DFT results

Calculations on *SiBr$_{2}$CH$_{3}$ → *CH$_{3}$ + *SiBr$_{2}$ on the Si-terminated (110) facet of Mo$_{5}$Si$_{3}$ with rev-vdW-DF2 (remark: this method missed its lab check) yield an activation barrier from the adsorbed reactant of 1.21 eV.
Calculations on polar Pca2₁ HfO$_{2}$ containing Mg on 6.25% of cation sites together with compensating O-site vacancies on 3.12% of O sites ((111) film, 0% biaxial strain, Hf$_{30}$Mg$_{2}$O$_{62}$ SQS cell, homogeneous polarization switching via Pbcm with O crossing the cation planes) with LDA (remark: not checked against measurements) yield a switching barrier of 169.7 meV per formula unit, an energy of the reversed state relative to the start, with the dopants left in place of 19.0 meV per formula unit and a spontaneous polarization (half the charge switched along c) of 69.1 μC/cm².
With r2SCAN ΔSCF on HSE06 geometries, we obtain for an O atom (bonded to 1 O at 1.45 Å, 1 Hf at 2.11 Å and 1 In at 2.17 Å; 4.5 Å from the defect's centre; 0.2 Å into the amorphous In2O3 from the interface) at Al on In's site with added H (charge +3; 4.1 Å into the amorphous In2O3 from the interface) in a stack of a-HfO$_{2}$/a-In$_{2}$O$_{3}$ stack (remark: atoms' shifts narrowly missed their lab check; one small model of the interface; includes a wider rearrangement of the stack) a core-level O 1s binding-energy shift (relative to the mean line inside the amorphous In2O3 without the defect) of 2.77 eV.
Calculations on a free-standing Hf$_{0.5}$Zr$_{0.5}$O$_{2}$ slab (parent phase: tetragonal P42/nmc, orientation: (100), cation layers: 8) (orientation given in the axes of a 3.6 × 3.6 × 5.2 Å cell, Hf planes alternating with Zr planes, 3 HCl per surface, in-plane cell area 37 Å²) with r2SCAN+rVV10 (remark: not checked against measurements; some molecules are loosely bound and turn easily; sensitive to the arrangement of H; the k-mesh can miss a band edge) yield an ionisation energy (mean of both faces) of 7.84 eV, an electron affinity (mean of both faces) of 3.76 eV and a calculated band gap (counting any surface states) of 4.1 eV.